Q: What does r²SCAN+U give for iron antimonate(111) surface in Cmmm (terminated by 2 O over FeSb, from the bulk band edges)?
A: The conduction band minimum below the vacuum level is 5.3 eV.